Calculations on SbAl2PAs2 [Imm2, No. 44] with PBE yield a D_calc of 3.803 g/cm3, a ⟨dNN⟩ of 2.477 Å, a lattice parameter a of 4.080 Å, a length of lattice vector b of 12.72 Å, a c of 6.000 Å and a ⟨d⟩ from the Sb site to its 4 NNs of 2.807 Å.